DFT results

amorphous SiO$_{2}$ surface with an OH density of 4.1 nm⁻², reaction O-[C4H12NSi]* + AlMe3 → O-AlMe2* + [C4H12NSi]Me (AlMe3 = trimethylaluminium) at a full inhibitor layer of bis(dimethylamino)dimethylsilane (bound by SiMe2(NMe2)2 + H* → SiC4H12N* + C2H7N; 2.1 per nm²), at a gas pressure of 10 Pa, in a 1.45 nm² simulation cell by transition-state theory on optB88-vdW//r2SCAN+rVV10 (remark: not checked against measurements; one patch of a glass that a learned potential made; other bonds change too; the slab has a lower form; with estimated vibrations) → log10 of the net rate per site in s⁻¹, ignoring competing reactions (150 °C) -10.0, log10 of the net rate per site in s⁻¹, ignoring competing reactions (250 °C) -8.0, log10 of the net rate per site in s⁻¹, ignoring competing reactions (350 °C) -7.0
pristine Cu(111), reaction Hf(NMe2)4 → Hf(NMe2)3* + NMe2* (Hf(NMe2)4 = tetrakis(dimethylamido)hafnium) at a full inhibitor layer of ethanol (bound by EtOH → C2H5O* + ½ H2; 4.7 per nm²), less one molecule per cell,, at a gas pressure of 10 Pa, in a 1.48 nm² simulation cell by transition-state theory on optB88-vdW//r2SCAN+rVV10 (remark: not checked against measurements; a product has no bond to the surface, and might desorb; an unconfirmed saddle; includes a rearrangement of the surface; the inhibitors move aside, over an unknown barrier; the product can fall back, so it assumes a further step that takes 1 s; with estimated vibrations) → log10 of the net rate per site in s⁻¹, ignoring competing reactions (150 °C) -5.9, log10 of the net rate per site in s⁻¹, ignoring competing reactions (250 °C) -7.1, log10 of the net rate per site in s⁻¹, ignoring competing reactions (350 °C) -8.9